First-principles data

- 4H-carborundum (P6_3mc, no. 186), Si vacancy, 4H structure, k site of the Si sublattice, defect charge +2, 1e20 defects per cm³, BTE-RTA at 300 K, phonon-carrier scattering excluded: PBEsol (partly with r²SCAN force constants) + T-matrix and Boltzmann transport (remark: the same calculation in r2SCAN missed its lab check on dopants that give free carriers; the defect's scattering is probably a little low; the change in the bonds probably reaches beyond the atoms calculated; rough, as its electronic state depends on the k-points; a lower structure may have been missed; this charge state may not be the stable one; sensitive to a small gap between the defect's levels) ν at 50% cumulative κL 2.3 THz, phonon mean free path at 50% cumulative thermal conductivity 1300 nm
- wurtzite AlN (P63mc), interstitial Fe, charge +1, 3 unpaired electrons, no free-carrier scattering, 1e20 defects/cm³, 300 K, relaxation-time approximation: PBEsol (partly with r²SCAN force constants) + T-matrix and Boltzmann transport (remark: the same calculation in r2SCAN missed its lab check on dopants that give free carriers; the defect's scattering is probably a little low; leaves out scattering by the defect's spin or reorientation) ν at 50% cumulative κL 3.2 THz, phonon mean free path at 50% cumulative thermal conductivity 320 nm
- beta-Ga2O3 (C2/m), Se on O's site, threefold (two octahedral Ga neighbors) O site, neutral, 1e20 defects/cm³, 300 K, relaxation-time approximation: HSE06 (partly with r²SCAN force constants) + T-matrix and Boltzmann transport (remark: the same calculation in r2SCAN missed its lab check) ν at 50% cumulative κL 2.1 THz, phonon mean free path at 50% cumulative thermal conductivity 82 nm